First-principles data

compound  case  theory  remark  effective coordination number in cation layer 1 (counted from the surface, mean of both faces)  effective coordination number in cation layer 2 (counted from the surface, mean of both faces)
t-HfO2 (112) slab in vacuum (P42/nmc, 3 cation layers)  indices based on a 3.6 × 3.6 × 5.2 Å unit cell, bare surfaces, symmetry preserved  r2SCAN+rVV10  not checked against measurements; keeps its phase only while its symmetry is held  4.8  4.6